DFT results

Crystal; Space group; System; Method; Result
Ag1 Ga1 Mg2 Te4; Pmn21; -; DFT-r2SCAN; net spin moment 0.00 μB/atom
Ba2 O8 P2 Zn1; C2/m; -; DFT-HSE06; computed minimum direct band gap 5.70 eV
BaAs2O6; C2/c; -; DFT-r2SCAN; mean atomic volume 14.3 Å3/atom
Ba1 Th31; Pm-3m; -; DFT-PBEsol; E_form 0.04 eV atom⁻¹
Co1 Cu1 Zr4(110) slab; I422; -; DFT-r2SCAN; surface energy per unit area 1.88 J m-2
Sc5Ge3; P63/mcm; -; r2SCAN+rVV10; bulk elastic modulus 93 GPa
Ga2 Lu1 Pd1(112) slab; Cmcm; -; DFT-r2SCAN; electron work function 4.13 eV
Rh1 Ru6 Ta5; Immm; dilute Co solute; DFT-r2SCAN; "solution energy of Co 0.01 eV; solution energy of Co referenced to its chemical potential at saturation 0.01 eV; V(cell with one Co solute) − V(pristine cell) -1.2 Å³"